DFT results

Compound  Symmetry  Functional  G-modulus [GPa]  Tensile modulus [GPa]
Y15TiO16(O2)8  Cm  r2SCAN meta-GGA  52  140